DFT results

With PET-MAD-S 1.6 (machine-learned potential), we obtain for the thallium titanium bromide Tl$_2$TiBr$_6$ (space group C2/m) (lattice fixed to that of Tl$_2$ZrBr$_6$) (remark: without LO-TO splitting) a highest zone-center phonon frequency of 243 cm-1.